First-principles data

bare (110) face of tungsten, reaction [C6H13S]* + Hf(NMe2)4 → NMe2* + [C6H13S]Hf(NMe2)3 (Hf(NMe2)4 = tetrakis(dimethylamido)hafnium) at a full inhibitor layer of hexanethiol (bound by HexSH → C6H13S* + ½ H2; 6.1 per nm²), 1.48 nm² surface unit cell / rev-vdW-DF2//r2SCAN+rVV10 (remark: not checked against measurements; from a constrained structure, not a true saddle) / apparent activation energy relative to the separated reactants 11.65 eV / E$_{TS}$ − E$_{IS}$, with the adsorbed state as initial state (IS) 11.98 eV
amorphous SiO$_{2}$ with 4.1 OH per 100 Å² of surface, reaction O-H* + Mo(NtBu)2(NMe2)2 → O-Mo(NtBu)2(NMe2)* + HNMe2 (Mo(NtBu)2(NMe2)2 = bis(tert-butylimido)bis(dimethylamido)molybdenum) at a full inhibitor layer of (dimethylamino)trimethylsilane (bound by SiMe3(NMe2) + H* → SiC3H9* + C2H7N; 2.8 per nm²), 1.45 nm² surface unit cell / rev-vdW-DF2//r2SCAN+rVV10 (remark: not checked against measurements; one patch of a glass that a learned potential made; the slab has a lower form) / apparent activation energy relative to the separated reactants 1.69 eV / E$_{TS}$ − E$_{IS}$, with the adsorbed state as initial state (IS) 2.23 eV / ΔE$_{rxn}$ (separated reactants → adsorbed products) 1.70 eV / ΔE, separated reactants → separated products 1.22 eV
amorphous Si$_{3}$N$_{4}$ with 4.3 NH$_{2}$ and 4.3 NH per 100 Å² of surface, reaction [C2F3O2]* + HfCp(NMe2)3 → NMe2* + [C2F3O2]Hf(C5H5)(NMe2)2 (HfCp(NMe2)3 = (cyclopentadienyl)tris(dimethylamido)hafnium) at a full inhibitor layer of CF3COOH (bound by CF3COOH + NH2* → C2O2F3* + NH3; 3.4 per nm²), less one molecule per cell,, 1.16 nm² surface unit cell / HSE06-D3(BJ)//r2SCAN+rVV10 (remark: not checked against measurements; a higher saddle may lie on the way; an unconfirmed saddle; its edge-sharing tetrahedra may be unusually reactive; one patch of a glass that a learned potential made; the slab has a lower form) / apparent activation energy relative to the separated reactants 2.47 eV / E$_{TS}$ − E$_{IS}$, with the adsorbed state as initial state (IS) 3.41 eV
bare Ru(0001), reaction [C5H6O2]H* + HfCl4 → [C5H6O2]HfCl3* + HCl at a full inhibitor layer of acetylacetone (enol) (bound by Hacac → C5H7O2* + ½ H2; 2.5 per nm²), 1.57 nm² cell / r2SCAN+rVV10 (remark: not checked against measurements) / apparent activation energy relative to the separated reactants 0.13 eV / E$_{TS}$ − E$_{IS}$, with the adsorbed state as initial state (IS) 1.46 eV / ΔE, separated reactants → separated products -0.70 eV
bare TiN(100), reaction Ru(tmm)(CO)3 → Ru(tmm)(CO)2* + CO* (Ru(tmm)(CO)3 = tricarbonyl(trimethylenemethane)ruthenium) at a full inhibitor layer of 1,2,4-triazole (bound by triazole → C2H2N3* + ½ H2; 5.6 per nm²), less one molecule per cell,, 1.78 nm² cell / optB88-vdW//r2SCAN+rVV10 (remark: not checked against measurements; a higher saddle may lie on the way; an unconfirmed saddle; its electronic state is in doubt) / apparent activation energy relative to the separated reactants 0.82 eV / E$_{TS}$ − E$_{IS}$, with the adsorbed state as initial state (IS) 1.84 eV / shift of the transition-state energy by the inhibitor, inhibited less uninhibited surface, each at its best site 1.39 eV
amorphous TiO2 with 4.1 OH per nm², reaction O-H* + Ru(EtCp)2 → O-Ru(EtCp)* + EtCpH (Ru(EtCp)2 = bis(ethylcyclopentadienyl)ruthenium) at a full inhibitor layer of acetylacetone (enol) (bound by Hacac + OH* → C5H7O2* + H2O; 2.0 per nm²), less one molecule per cell,, 1.46 nm² cell / optB88-vdW//r2SCAN+rVV10 (remark: not checked against measurements; one patch of a glass that a learned potential made) / apparent activation energy relative to the separated reactants 1.05 eV / E$_{TS}$ − E$_{IS}$, with the adsorbed state as initial state (IS) 2.26 eV / shift of the transition-state energy by the inhibitor, inhibited less uninhibited surface, each at its best site 1.02 eV / ΔE$_{rxn}$ (separated reactants → adsorbed products) -0.22 eV / ΔE, separated reactants → separated products 1.01 eV
bare (111) face of copper, reaction [C2F3O2]* + HfCl4 → Cl* + [C2F3O2]HfCl3* at a full inhibitor layer of CF3COOH (bound by CF3COOH → C2O2F3* + ½ H2; 6.1 per nm²), 1.48 nm² surface unit cell / rev-vdW-DF2//r2SCAN+rVV10 (remark: not checked against measurements; the top may be a constrained point on the way into the layer) / apparent activation energy relative to the separated reactants 1.61 eV
bare Mo(110), reaction MoO2(acac)2 → MoO(acac)2* + O* (MoO2(acac)2 = bis(acetylacetonato)dioxomolybdenum) at a full inhibitor layer of acetic acid (bound by AcOH → C2H3O* + O* + ½ H2; 3.9 per nm²), 1.54 nm² cell / rev-vdW-DF2//r2SCAN+rVV10 (remark: not checked against measurements) / apparent activation energy relative to the separated reactants -1.80 eV / E$_{TS}$ − E$_{IS}$, with the adsorbed state as initial state (IS) 0.50 eV / shift of the transition-state energy by the inhibitor, inhibited less uninhibited surface, each at its best site 3.90 eV
amorphous HfO$_{2}$ with 6.7 OH per 100 Å² of surface, reaction O-H* + HfCpCl3 → O-Hf(C5H5)Cl2* + HCl (HfCpCl3 = trichloro(cyclopentadienyl)hafnium) at a full inhibitor layer of bis(dimethylamino)dimethylsilane (bound by SiMe2(NMe2)2 + H* → SiC4H12N* + C2H7N; 1.7 per nm²), less one molecule per cell,, 1.19 nm² surface unit cell / ωB97M-V//r2SCAN+rVV10 (remark: not checked against measurements; from a constrained structure, not a true saddle; one patch of a glass that a learned potential made) / apparent activation energy relative to the separated reactants -0.94 eV / E$_{TS}$ − E$_{IS}$, with the adsorbed state as initial state (IS) 0.49 eV / shift of the transition-state energy by the inhibitor, inhibited less uninhibited surface, each at its best site 0.23 eV
amorphous Al$_{2}$O$_{3}$ with 7.2 OH per 100 Å² of surface, reaction MoF6 → MoF5* + F* at a full inhibitor layer of bis(dimethylamino)dimethylsilane (bound by SiMe2(NMe2)2 + H* → SiC4H12N* + C2H7N; 1.8 per nm²), 1.11 nm² surface unit cell / r2SCAN+rVV10 (remark: not checked against measurements; from a constrained structure, not a true saddle; one patch of a glass that a learned potential made; other bonds change too; the slab has a lower form; the top may be a constrained point on the way into the layer) / apparent activation energy relative to the separated reactants -0.35 eV / shift of the transition-state energy by the inhibitor, inhibited less uninhibited surface, each at its best site 1.45 eV
m-ZrO$_{2}$($\bar{1}$11) hydroxylated with 4.5 bridging OH nm⁻², reaction O-H* + HfCp2Me2 → O-Hf(C5H5)Me2* + CpH (HfCp2Me2 = bis(cyclopentadienyl)dimethylhafnium), 1.33 nm² surface unit cell / r2SCAN+rVV10 (remark: this method missed its lab check on barriers; a lower path may exist) / apparent activation energy relative to the separated reactants -0.33 eV